Computed values

Y2PtCu4Ga3 (P-4m2)
functional: r²SCAN
a-axis length: 4.019 Å
unit cell dimension c: 10.41 Å

Cd3Se2Te (P31m), Ga substituting for Cd (next to 4 Se), 1 in 18
functional: r²SCAN
a-axis length: 7.690 Å
unit cell dimension c: 7.236 Å
⟨dNN⟩ (dopant site, 4-fold coordination): 2.570 Å
relative change in volume per atom: -0.223 %

Sr2HfSnO6 (I4/m), In substituting for Sn, 1 in 4
functional: r²SCAN
a-axis length: 5.733 Å
unit cell dimension c: 8.265 Å
⟨dNN⟩ (dopant site, 6-fold coordination): 2.125 Å
relative change in volume per atom: 0.988 %

InGa4As5 (Cm)
functional: r²SCAN
a-axis length: 13.48 Å
b-axis lattice constant: 4.066 Å
unit cell dimension c: 9.964 Å

UPt4B (P6/mmm)
functional: PBEsol
a-axis length: 5.351 Å
unit cell dimension c: 7.657 Å

Zr2SSe3 (P-1)
functional: rev-vdW-DF2
a-axis length: 6.658 Å
b-axis lattice constant: 7.480 Å
unit cell dimension c: 7.481 Å
density: 4.928 g/cm^3
mean distance to the closest neighbouring atom: 2.621 Å
average distance from Zr to its 6 nearest neighbors: 2.664 Å

D022 VAl3 (I4/mmm), Pd atom occupying a vanadium lattice site (Pd_V), 1 in 9
functional: r²SCAN
a-axis length: 3.768 Å
unit cell dimension c: 8.185 Å
⟨dNN⟩ (dopant site, 12-fold coordination): 2.763 Å
relative change in volume per atom: 0.611 %

Chevrel-phase Mo3Se4, C atom occupying a Se lattice site (C_Se) (3-fold site), 1 in 16
functional: r²SCAN
a-axis length: 9.839 Å
unit cell dimension c: 11.29 Å
⟨dNN⟩ (dopant site, 3-fold coordination): 1.950 Å
relative change in volume per atom: 0.892 %

In3Ga2Al3As8 (Cm), Sn atom occupying an Al lattice site (Sn_Al) (site 1 of 3), 1 in 9
functional: r²SCAN
a-axis length: 13.81 Å
b-axis lattice constant: 4.144 Å
unit cell dimension c: 14.34 Å
⟨dNN⟩ (dopant site, 4-fold coordination): 2.635 Å
relative change in volume per atom: 1.702 %

NbRhPtCu (I-4m2)
functional: r²SCAN
a-axis length: 3.934 Å
unit cell dimension c: 7.481 Å
density: 13.04 g/cm^3
mean distance to the closest neighbouring atom: 2.714 Å
shortest nearest-neighbor distance: 2.714 Å

TaNi6Zn (P4/mmm)
functional: r²SCAN
a-axis length: 3.610 Å
unit cell dimension c: 7.034 Å

YPd7Si2 (I4/mmm)
functional: r²SCAN
a-axis length: 4.004 Å
unit cell dimension c: 20.02 Å

Cu3N (Pm-3m), Ag substituting for Cu, 1 in 24
functional: r²SCAN
a-axis length: 3.812 Å
⟨dNN⟩ (dopant site, 2-fold coordination): 2.064 Å
relative change in volume per atom: 1.806 %

Sr2ScCuO6 (Fm-3m)
functional: r²SCAN
a-axis length: 7.845 Å
density: 5.225 g/cm^3
mean distance to the closest neighbouring atom: 2.071 Å
average distance from Sr to its 12 nearest neighbors: 2.775 Å

Fe3Al2Si3 (P-1), Te atom occupying an Al lattice site (Te_Al) (13-fold site), 1 in 8
functional: r²SCAN
remark: doubtful
a-axis length: 4.581 Å
b-axis lattice constant: 6.404 Å
unit cell dimension c: 7.501 Å
⟨dNN⟩ (dopant site, 13-fold coordination): 2.759 Å
relative change in volume per atom: 3.737 %

Ba3PAs (Cmmm), Sn substituting for As (4-fold site), 1 in 6
functional: r²SCAN
a-axis length: 10.87 Å
b-axis lattice constant: 16.03 Å
unit cell dimension c: 4.542 Å
⟨dNN⟩ (dopant site, 4-fold coordination): 3.435 Å
relative change in volume per atom: 1.359 %

Hf2SSe3 (P2/m)
functional: HSE06+D3
a-axis length: 6.296 Å
b-axis lattice constant: 3.706 Å
unit cell dimension c: 12.83 Å
density: 6.946 g/cm^3
mean distance to the closest neighbouring atom: 2.604 Å
interaxial angle β in the conventional cell: 90.16 deg

MoN (P6_3/mmc), Zn atom occupying a Mo lattice site (Zn_Mo) (site 1 of 2), 6.25% Zn
functional: r²SCAN
a-axis length: 2.847 Å
unit cell dimension c: 11.40 Å
⟨dNN⟩ (dopant site, 6-fold coordination): 2.251 Å
relative change in volume per atom: 0.103 %

Ta5WMo4 (P4/mmm)
functional: r²SCAN
a-axis length: 3.218 Å
unit cell dimension c: 16.09 Å
density: 14.68 g/cm^3
mean distance to the closest neighbouring atom: 2.784 Å
shortest nearest-neighbor distance: 2.782 Å

ThNF (R-3m), Ce atom occupying a Th lattice site (Ce_Th), 1 in 8
functional: HSE06
a-axis length: 3.981 Å
unit cell dimension c: 20.28 Å
⟨dNN⟩ (dopant site, 8-fold coordination): 2.495 Å
relative change in volume per atom: -0.939 %

chalcopyrite ZnSnSb2, Al atom occupying a Sn lattice site (Al_Sn), 1 in 8
functional: r²SCAN
a-axis length: 6.273 Å
unit cell dimension c: 12.65 Å
⟨dNN⟩ (dopant site, 4-fold coordination): 2.686 Å
relative change in volume per atom: -1.452 %

Y2AuCu4Ga3 (P-4m2)
functional: r²SCAN
a-axis length: 4.100 Å
unit cell dimension c: 10.22 Å

CaAuAl (P4/nmm), In atom occupying an Al lattice site (In_Al), 1 in 8
functional: r²SCAN
a-axis length: 4.345 Å
unit cell dimension c: 7.135 Å
⟨dNN⟩ (dopant site, 4-fold coordination): 2.747 Å
relative change in volume per atom: 1.627 %

thortveitite-type Ca2As2O7, Ge atom occupying an As lattice site (Ge_As), 1 in 6
functional: HSE06
a-axis length: 6.994 Å
b-axis lattice constant: 9.478 Å
unit cell dimension c: 4.934 Å
⟨dNN⟩ (dopant site, 4-fold coordination): 1.757 Å
relative change in volume per atom: 0.611 %